Calculated properties

amorphous mixed oxide of indium, gallium and zinc in the atomic proportions 1:4:1, Ga atom (bonded to 4 O; 3.41 Å from the defect) at interstitial H (charge +1; as a hydroxyl; nearest metals Ga at 2.3 Å, Ga at 2.6 Å, In at 2.7 Å, Zn at 3.0 Å and Ga at 3.2 Å)
functional: HSE06 on r2SCAN geometries
remark: such values missed their lab check; a learned potential made the glass
⁷¹Ga quadrupole coupling constant (C_Q): -15.5 MHz

the reaction Ru(Me-amd)2(CO)2* + O* → Ru(Me-amd)(CO)2* + CH3NC(CH3)(O)NCH3* on Ru(0001), Me-amd: N,N'-dimethylacetamidinate
functional: rev-vdW-DF2
remark: the saddle is only one stage's, and another may be higher; the barrier may be far too high, as the path may not begin at the reactant's lowest pose; DFT didn't follow the whole path
TS Ru···N distance (bond cleavage): 2.87 Å
C–O distance in the transition state, forming bond: 1.38 Å
magnitude of the TS imaginary frequency with the slab atoms held fixed: 81 cm-1
q_ads(TS), net Bader charge: -1.50 e
zero-point vibrational energy correction to the forward reaction barrier: -0.06 eV

an O vacancy with added F near the interface of amorphous La2O3 on amorphous SiO2, 0.3 Å into the amorphous SiO2 from interface 1
functional: r2SCAN meta-GGA
remark: one site in one model; a metastable level in HSE06; includes a wider rearrangement of the stack; its depth differs with its charge; the same calculation in HSE06 missed its lab check
(0/-1) charge transition level above the VBM of amorphous La2O3: 2.19 eV

an O vacancy near the interface of Al2O3 on As-terminated In0.5Ga0.5As(001), 5.2 Å into the amorphous Al2O3 from interface 1, the upper As-terminated (001) face of In0.5Ga0.5As against Al2O3
functional: r2SCAN meta-GGA
remark: one site in one model; one charge is only metastable; the glass itself may hold the carrier; a lower structure may be missing; the same calculation in HSE06 missed its lab check
(+2/+1) charge transition level above the VBM of In0.5Ga0.5As: 0.75 eV
(+2/0) charge transition level above the VBM of In0.5Ga0.5As: 0.69 eV

gaseous Sn(NCO)4, name: tetrakis(isocyanato)tin
functional: binary-encounter-Bethe (BEB) theory on G0W0 levels//ωB97X-D3(BJ)
remark: not checked against measurements
electron kinetic energy at the ionisation cross-section peak (E_peak): 91 eV

tantalum(III) nitride (TaN) (P-6m2), (10-10) cleavage through a layer of substitutional B on N sites, WC-type, B at 2.95 atoms/nm² (1 per 4 primitive cells of the plane), neutral cell, cleavage between planes 1.70 Å apart, N outermost on one fracture face and Ta on the other
functional: r2SCAN meta-GGA
remark: r2SCAN probably overstates the clean faces' magnetism; the guest affects this cut only indirectly
max. atomic magnetic moment (rigid opening displacement δ = 1.4 Å): 0.50 μB
max. atomic magnetic moment (rigid opening displacement δ = 2.2 Å): 0.60 μB
largest local moment μ_max in the unrelaxed, widely separated halves: 0.11 μB

a-WO3, reaction W-O + H2 → W-H + H-O of one molecule with one W-O bond, avg. over 3 typical bond sites
functional: r2SCAN+rVV10
remark: this method missed its lab check on reaction energies; a learned potential made the glass; its cells are open ones, with large voids; the search is unsure in glasses with a metal; reducing the cations instead may be far more favourable; at some sites the attacked bond doesn't fully break
ΔE_rxn (vs. free molecule + empty glass, negative = favourable): 0.77 eV

wurtzite aluminium nitride (P63mc), Ga_Al–C_N center, lowest-energy configuration for each charge state
functional: HSE06 hybrid DFT
remark: not checked against measurements
CTL (+1/0) referenced to the valence band edge, cell volume changed hydrostatically by -1.5%: 0.680 eV
CTL (+1/0) referenced to the valence band edge, cell volume changed hydrostatically by +1.5%: 0.707 eV
thermodynamic transition level ε(+1/0) relative to the valence band maximum under +2% biaxial strain in the (001) plane: 0.502 eV
(+1/0) charge transition level above the VBM at -1% strain under uniaxial stress along [100], most favorable defect orientation: 0.768 eV
(+1/0) charge transition level above the VBM at +1% strain under uniaxial stress along [100], most favorable defect orientation: 0.685 eV

cubic yttrium sesquioxide, Sb_Y defect, yttrium site having 6 oxygen neighbours, mean distance 2.28 Å, excess of spin-up over spin-down worth 1 μB at charge +1 and 0 μB at charge 0
functional: DD-r2SCAN
remark: one charge is never the lowest (negative U); such values missed their lab check
Franck–Condon shift dFC in charge state +1, from the geometry of charge state 0: 1.46 eV
mean number of phonons emitted (Huang–Rhys factor) on relaxing in charge state +1 from the charge 0 geometry: 34
ħω_eff, charge state q = +1, along the +1/0 configuration coordinate: 38 meV
Franck–Condon shift dFC in charge state 0, from the geometry of charge state +1: 1.54 eV
mean number of phonons emitted (Huang–Rhys factor) on relaxing in charge state 0 from the charge +1 geometry: 40
ħω_eff, charge state q = 0, along the +1/0 configuration coordinate: 35 meV

dissociation of adsorbed CH3OH to adsorbed CH3 and OH on the Mo(321) surface with C6H6 preadsorbed at a coverage of 1.2 nm⁻², supercell area of 1.67 nm²
functional: rev-vdW-DF2
remark: this method missed its lab check on clean surfaces' barriers; any barrier to entering the layer is left out
transition-state energy referenced to the vapour-phase reactant: -0.19 eV

the gas-phase protolysis Ga(CH3)2(NH2) + NH3 → Ga(CH3)(NH2)2 + CH4
functional: ωB97M-V//ωB97X-D3(BJ)
298 K reaction enthalpy: -50.3 kJ/mol
reaction Gibbs free energy (T = 100 °C, p = 1 bar): -50.0 kJ/mol
reaction Gibbs free energy (T = 200 °C, p = 1 bar): -50.1 kJ/mol
reaction Gibbs free energy (T = 300 °C, p = 1 bar): -50.3 kJ/mol
reaction Gibbs free energy (T = 400 °C, p = 1 bar): -50.6 kJ/mol

amorphous mixed oxide of indium, gallium and zinc in the atomic proportions 2:1:1, Ga atom (neighbours O at 1.83, 1.83 and 1.91 Å; nearest metal In at 2.97 Å; 1.81 Å from the defect) with the most spin in its sphere at an O vacancy with one H 3.2 Å away (charge 0; as H on metal; the missing O was bonded to 2 Ga and 1 Zn; the metals nearest to the vacant site are Ga at 1.8 Å, In at 1.9 Å, Zn at 1.9 Å, Ga at 3.2 Å and Ga at 3.3 Å)
functional: r2SCAN meta-GGA
remark: not checked against measurements; a learned potential made the glass; this method's Ga and In couplings were 30 to 70% too small in two measured radicals; the isotropic part lacks core polarization; this form is never the stable one in HSE06
isotropic ⁶⁹Ga hyperfine interaction A_iso: 1645 MHz
principal ⁶⁹Ga hyperfine coupling constant of smallest magnitude: 1580 MHz
intermediate-magnitude principal value of the ⁶⁹Ga hyperfine tensor: 1581 MHz
largest-magnitude principal component of the gallium-69 hyperfine interaction: 1774 MHz

the aqueous cleavage of the Si-O bond of Si(OH)2F-OSi(OH)3 (a cluster model of SiO2) by acid hydrolysis with H3O⁺, 4 further explicit waters, etchant at 1 mol/L, associative path
functional: ωB97M-V/SMD//B3LYP-D4
remark: this method missed its lab check; a structure keeps a stray imaginary mode; probably too high, as the hydronium must stay beside the bond
electronic energy of formation of the first intermediate (adduct) from the isolated reactants: -34.6 kJ/mol

single Ag adatom at a triangular-microfacet step edge (B step) on the (0001) face of Os
functional: transition-state theory on RPBE with r2SCAN+rVV10's prefactor
remark: the same calculation in r2SCAN+rVV10 missed its lab check on barriers
per-path rate constant for hopping along the foot of the step at 25 °C: 7.9e+06 s⁻¹
per-path rate constant for hopping along the foot of the step at 100 °C: 9e+07 s⁻¹
per-path rate constant for hopping along the foot of the step at 250 °C: 1.5e+09 s⁻¹
per-path rate constant for hopping along the foot of the step at 400 °C: 6.8e+09 s⁻¹

β-Ga2O3 (C2/m), Ir on Ga's site, on the Ga site with 6 O neighbours at a mean 2.00 Å, net spin 1 μB at charge +1 and 0 μB at charge 0
functional: DD-r2SCAN
mass-weighted atomic displacement between the relaxed +1 and 0 charge states: 1.28 amu^½ Å
largest atomic displacement between the +1 and 0 charge states: 0.08 Å

bare wurtzite ZnO(10-10), C atom (in C5H7O2; bonded to O and 2 C; one of 2 alike) of reacted acetylacetone (enol) (split into C5H7O2 (on Zn) and H (on O)), coverage 0.75 per nm²
functional: PBEsol ΔSCF on r2SCAN+rVV10 geometries
remark: not checked against measurements; other products may be lower; less sure, as electrons probably drifted into a level that the hole pulls down
carbon 1s core-level binding-energy shift relative to C bonded to O and 2 C in gaseous Hacac, C-O 1.25 Å, C-C 1.43 to 1.50 Å: -0.96 eV

clean monoclinic HfO2(001) slab, Si atom (in F3Si; bonded to 3 F, and to O of the surface) of reacted SiF4 (split into F3Si (on Hf and O) and F (on Hf)), areal coverage of 0.95 per square nanometer
functional: r2SCAN ΔSCF on r2SCAN+rVV10 geometries
remark: its lab check passed, but had no case like this; the surface is metastable, as it has a lower form; other products may be lower
Si 2p3/2 BE (vs. E_vac of the adsorbate-free surface, one-point calibration to experiment): 110.35 eV

surface reaction HCHO_ads → CH2_ads + O_ads on Ti5Si3(0001), Si/Ti termination
functional: optB88-vdW//rev-vdW-DF2
remark: the same calculation in rev-vdW-DF2 missed its lab check; the program warned about an electronic state
activation energy (Ea) relative to the adsorbed reactant state: 0.59 eV
transition-state energy referenced to the vapour-phase reactant: -2.56 eV

low quartz (silicon(IV) oxide), F_i–Zr_Si center, lowest-energy configuration for each charge state
functional: r2SCAN meta-GGA
remark: not checked against measurements
ΔV_rel (q = -1, EF = EV): 44.1 Å³
defect relaxation volume in charge state -1 at EF = E_CBM: 29.2 Å³
gradient of formation energy against tensile biaxial strain, (001) plane, charge -1, p-type limit (EF at VBM): -239 meV/%
strain derivative of the defect formation energy for uniaxial stress along [100] (tensile strain positive), charge state -1, EF at the VBM, minimum over defect orientations: -142 meV/%
max ∂E_form/∂ε for [100] uniaxial stress, tension positive, maximum taken over orientations, charge state q = -1, εF = VBM: -57 meV/%

cobalt disilicide (CoSi2) (Fm-3m), O_i defect, other low-lying O configuration, 2 Si nearest neighbours, Co atoms displaced from ideal positions, 1.08 Å to nearest ideal Co site
functional: r2SCAN meta-GGA
remark: rough, from a coarse k-mesh
relaxation volume: 7.5 Å³

SiHCl3* → SiHCl2* + Cl* elementary reaction on Si-terminated IrSi ((011) facet, axes b < a < c) with an Si precoverage of 7.6 per nm², supercell area of 1.57 nm²
functional: rev-vdW-DF2
remark: not checked against measurements; the surface itself rearranges; a pose with a barely broken bond is lower; an adsorbed state may be short-lived
ΔE_rxn (species adsorbed separately): -0.98 eV

monoclinic zirconium(IV) oxide (P21/c), F_i–Nb_Zr center, charge -2, spin 1, about C1 symmetry, nucleus: O with 2 Zr at 2.01 to 2.03 Å and 1 Nb at 2.10 Å, 2.1 Å from the atom with the most spin
functional: PBEsol on HSE06 geometries
remark: the sign means little, as η is near 1
¹⁷O NQCC: 1.74 MHz

carborundum (SiC) (P63mc), He interstitial at the Si-core 30° basal Shockley partial dislocation, 4H polytype, Burgers vector 1/3⟨1-100⟩, line along ⟨11-20⟩, glide plane (0001), core structure: glide set, with its core atoms paired along the line, one defect per 12.3 Å of line
functional: HSE06 on r2SCAN geometries
remark: not checked against measurements
lowest-formation-energy charge state in the dislocation core, EF at midgap: 0.00 e
equilibrium charge state q in the bulk for EF = E_VBM + Eg/2: 0.00 e

amorphous mixed oxide of indium, gallium and zinc in the atomic proportions 10:1:1, O atom (neighbours Ga at 1.82 Å (which has 4 O), In at 2.08 Å (4 O), In at 2.17 Å (5 O); 2.42 Å from the defect) at an O vacancy (charge +2; the missing O was bonded to 3 In and 1 Ga; nearest metals Ga at 2.2 Å, In at 2.3 Å, In at 2.8 Å and Ga at 3.9 Å)
functional: HSE06 on r2SCAN geometries
remark: such values missed their lab check; a learned potential made the glass; includes a lasting rearrangement of the glass
¹⁷O quadrupolar coupling constant C_Q: 6.51 MHz
asymmetry parameter η of the electric field gradient tensor: 0.05